We ran r2SCAN on CdO3Ti (R3c, no. 161) and found that its heat of formation is -2.52 eV/atom. In experiments on CdO3Ti (hexagonal, R-3), the formation enthalpy is -1186.6 kJ/mol (298 K).
We ran PET-OMat-S (machine-learned potential) on Al3NiRu2 (P-3m1, no. 164) and found that its heat of formation is -0.70 eV/atom.